DFT results

formula; system; functional; remark; heat of reaction at 298 K (ΔH) [eV]
net process consuming one MoO2I2(g) and 3/2 HCHO(g) and producing 3/2 CO2(g), 1/2 H2O(g) and 2 HI(g) per atom of solid Mo deposited; -; CCSD(T) with measured sublimation enthalpies; -; -1.09
reaction Rh(acac)(cod)(g) + 53/2 O3(g) → Rh(s) + 13 CO2(g) + 7 H2(g) + 53/2 O2(g) + 5/2 H2O(g); acac: acetylacetonate, cod: 1,5-cyclooctadiene; ωB97M(2) with measured sublimation enthalpies; the same calculation in ωB97M-V missed its lab check; -104.31
reaction Ru(dmpd)2(g) + 3 H2(g) → Ru(s) + 7 C2H4(g); dmpd: 2,4-dimethylpentadienyl; ωB97M(2) with measured sublimation enthalpies; the same calculation in ωB97M-V missed its lab check; 2.85